Calculated properties

formula & space group & system & functional & remark & result \\
\hline
CaSrN & R3m & - & DFT-r2SCAN & - & phonon-limited resistivity at 300 K 10 μΩ cm \\
NbBeH & Cmcm & - & DFT-r2SCAN & - & formation energy -0.4 eV per atom \\
SnNaCl3 & R3c & - & r2SCAN+rVV10 & without LO-TO splitting & highest zone-center phonon 253 cm⁻¹ \\
Ba7Ga2P6O24 & R3 & window: 120 400 & DFT-r2SCAN & - & strongest Raman line between 120 and 400 cm⁻¹ 244 cm⁻¹; scattering efficiency of the strongest Raman line between 120 and 400 cm⁻¹ 12.0 10⁻⁹ per cm and steradian; scattering efficiency of all the Raman lines between 120 and 400 cm⁻¹, longitudinal ones aside 83.6 10⁻⁹ per cm and steradian; share of the strongest Raman line between 120 and 400 cm⁻¹ in the spectrum's area 6 %; highest vibration at Γ, without the longitudinal shift 1118 cm⁻¹ \\
PdSiSe & Pca21 & - & DFT-r2SCAN & - & electronic permittivity 21.63 \\
Ti3HfK8O12 & Amm2 & - & DFT-r2SCAN & - & density 3.51 g/cm³; cohesive energy 5.22 eV/atom \\
Ti2FeLiO6 & R3 & - & r2SCAN+U & - & volume 10 Å³ per atom \\
CaS2C2N2 & P21/c & - & r2SCAN+rVV10 & - & static dielectric constant 7 \\